First-principles data

When barium titanate [P4mm, No. 99] (tetragonal perovskite structure, in tension along [101], other stresses relaxed) is calculated with r²SCAN (remark: in r2SCAN the structure is unstable, or nearly so, even before it's strained; on a k-mesh that may miss the band edges; past the peak, where the crystal may have given way), the computed band gap (at 12.8% tensile strain) is 2.81 eV.

When a silicon antisite on the carbon site adjacent to magnesium substituting for silicon in 4H-silicon carbide [P6<sub>3</sub>mc, No. 186] (on the quasi-cubic site of C and the quasi-cubic site of Si, net spin 2 μB at charge +2 and 1 μB at charge +1, in a metastable form at charge +1) is calculated with HSE (remark: one charge is never the lowest (negative U); it has rearranged away from the named sites), the transition level above valence band (+2/+1) is 2.00 eV and the transition level below conduction band (+2/+1) is 1.14 eV.

When a polar tetragonal (P4mm) KNbO<sub>3</sub>(001) slab between the (001) faces of two short-circuited gold electrodes (16 cation planes thick, ending in NbO2 below and KO above, fcc Au strained to fit the film, abrupt single-domain model, polarized toward the top interface, reached by spontaneous reversal from the opposite polarity, planes counted from the interface that the polarization points away from) is calculated with r²SCAN+rVV10 (remark: not checked against measurements), the out-of-plane polar cation-anion offset in cation plane 7 is 0.20 Å, the out-of-plane polar cation-anion offset in cation plane 8 is 0.15 Å, the out-of-plane polar cation-anion offset in cation plane 9 is 0.20 Å, the out-of-plane polar cation-anion offset in cation plane 10 is 0.15 Å, the out-of-plane polar cation-anion offset in cation plane 11 is 0.20 Å and the out-of-plane polar cation-anion offset in cation plane 12 is 0.15 Å.

When a sulfur substitutional adjacent to a bismuth substitutional in diamond cubic silicon [Fd-3m, No. 227] (net spin 0 μB at charge +1 and 1 μB at charge 0) is calculated with r²SCAN (remark: it has rearranged away from the named sites; depends on the cell's size; from an extrapolated curve; such barriers missed their lab check, and real ones can be far lower), the classical capture barrier from the configuration-coordinate curves (electron capture at charge +1) is 0.03 eV.

We ran DD-PBE0 on HSE06 geometries on an indium monovacancy adjacent to zirconium substituting for indium in bixbyite indium oxide (charge -1, spin 1/2, on the In site with 6 O at a mean 2.18 Å and the In site with 6 O at a mean 2.19 Å, about C1 symmetry, nucleus: Zr with 6 O at 1.97 to 2.26 Å, part of the defect, 5.37 Å from the atom with the most spin) (remark: this charge is never the stable one; the isotropic part lacks core polarization) and found that its axial ⁹¹Zr hyperfine coupling b (A∥ = a + 2b) is -0.04 MHz.

We ran HSE06 ΔSCF on a Si atom (bonded to 3 C at 1.89 to 1.97 Å and 1 Si at 2.59 Å; 1.9 Å from the defect's centre; 1.9 Å into the 4H-SiC from the interface) at a C vacancy (charge -2; 3.7 Å into the 4H-SiC from the interface) in a stack of SiO<sub>2</sub> on (1-100) 4H-SiC (remark: atoms' shifts narrowly missed their lab check; one small model of the interface; the frozen core made Si's shifts 12% too large in test molecules) and found that its core-level Si 2p binding-energy shift (relative to the same atom without the defect) is -2.03 eV.

When a Ga atom (bonded to 4 O; 3.15 Å from the defect) at interstitial H (charge +1; as a hydroxyl; nearest metals Ga at 2.3 Å, Ga at 2.6 Å, In at 2.7 Å, Ga at 2.8 Å and In at 3.0 Å) in amorphous In-Ga-Zn-O (In:Ga:Zn = 1:2:1) is calculated with HSE06 on r²SCAN geometries (remark: such values missed their lab check; a learned potential made the glass; the sign means little, as η is near 1), the quadrupole coupling C_Q of ⁷¹Ga is -18.0 MHz.

We ran ωB97M-V/SMD//B3LYP-D4 on the intermediate of HCl-mediated W-N bond scission in WO<sub>2</sub>(OH)-NHWO<sub>2</sub>OH (cluster model of the surface oxide on W nitride) in water (3 further explicit waters, etchant at 1 mol/L, its parts already together, a path on which the metal first binds the new group; at this point: with the bond whole and a new group other than water on the metal) and found that its W-N Wiberg bond order (bond to the leaving group) is 0.61, its intrinsic atomic orbital charge on the central W is 1.90 e, its intrinsic atomic orbital charge on the leaving N is -0.95 e and its W-Cl Wiberg bond order (new bond) is 0.65.